Compound  Space group  System  observed  Functional  Calculated energy band gap [eV]
In₄Ni₂Pt  R-3m  uniaxially strained by +3% along [0001]  -  LDA (VWN)  0.00
rhombohedral vanadium trioxide  -  biaxial ε∥ = -1%, (11-20) plane  unstrained V2O3 (phase not stated): band gap = 0.6 eV (approximate, insulating phase below about 150 K)  PBEsol+SOC  0.00
MgY2  I4/mmm  +0.75% biaxial strain in the (100) plane  -  PBEsol  0.00
Cl₂PtS  P-1  -  -  DD-RSH-CAM  3.50
AlNiPdTi  P-6m2  in the HfPdNiAl lattice  -  LAK  0.00
cubic perovskite BaFeO₃  -  uniaxially strained by -1.2% along [111]  -  HSE06  0.00
BiInTeZn  R3m  -  -  r2SCAN+D3(BJ)  0.00
BiBr₆CaCs  P-31c  -  -  WC  3.72
BaGeS₄Sr  P2₁/m  uniaxially strained by -2.4% along [100]  -  B1WC  3.66
Ca₂In  Cmcm  under 4.5 GPa  -  LDA  0.00
Cd₃Se₃Te₂Zn₂  R3m  -  -  HSE06  0.99
NiTe₄Y₅  I4/m  in the Y₅NiSe₄ lattice  -  PBEsol+DMFT  0.00
AlAsHf₂Ni₂  I-42d  uniaxially strained by -1% along [001]  -  HSE06  0.70
GaBrI2  P-1  at 4 GPa  -  evGW@r2SCAN  3.65
hafnium titanate  Cmmm  in the HfGeO₄ lattice  HfTiO4 (orthorhombic, Pbcn): optical gap = 3.42 eV (film, as deposited, indirect allowed transition, XPS Hf:Ti 0.48:0.52, optical absorption)  DD-RSH-CAM  4.87
SrB2MnO6  R-3  spins 120° spiral  -  PBEsol  1.80
ilmenite-type zinc metatitanate  R-3  biaxial ε∥ = +1%, (0001) plane  unstrained ZnTiO3 (R-3): band gap = 3.06 eV  HSE06  4.81
AgAlCdTe₃  Cm  (001) plane strained biaxially by +1.6%, remaining dimensions unchanged  -  MS0  0.69
N-niobia  -  biaxial ε∥ = -1.2%, (001) plane  unstrained Nb2O5 (phase not stated): band gap = 3.49 eV (approximate)  BEEF-vdW  2.06
Ba₄O₇SSn₂  C2/m  -  -  HSE06  3.36
CH₈AsN₃O₄  P2₁/c  under 8 GPa  -  HSE06+D3  5.68
Hf₃PtS₄Te₄  P2/m  biaxial ε∥ = +1%, (100) plane  -  rev-vdW-DF2  0.00
BiFeNa₂O₄  P2/m  in the Na₂TlFeO₄ lattice  -  r2SCAN  0.76
lithium niobate-type magnesium metatitanate  -  uniaxial strain ∥ [1-100]: +2.25%, transverse dimensions constant  unstrained MgTiO3 (geikielite, R-3): band gap = 3.7 eV  MGGAC  4.15
Al₂B₃Ga₂N₇  Imm2  -  -  r2SCAN+rVV10  3.01
Cs3Rb2CuSbP  R3m  -  -  evGW@r2SCAN  2.14
Ag₂Br₆Te  R-3  R3-type order, 33% pairs of dissimilar atoms  -  LDA  0.00
alpha-niobium dioxide  I4₁/a  biaxial ε∥ = +0.5%, (001) plane  unstrained NbO2 (I41/a): band gap = 0.88 eV  revTPSS  0.37
AsGa₂In₃Sb₄  R3m  biaxial ε∥ = +1%, (0001) plane  -  PBEsol  0.00
Pd₆SbTa  P4/mmm  -  -  HSE12s  0.00
Cs₃FH₂  Immm  -  -  evGW0@r2SCAN  5.54
corundum-type In2O3  R-3c  +1.5% shear strain between [0001] and [1-100]  unstrained In2O3 (corundum type, R-3c): band gap = 3.0 eV (approximate)  mTASK  2.75